First-principles data

Task: estimate the PET-OMAD-S (machine-learned potential) result for InMgS4SnTl in I222 (remark: doubtful: the cell and its end members may not have kept one structure).
Answer: formation energy referenced to the I-42m phases of MgTl2SnS4 and MgIn2SnS4 1.417 meV/atom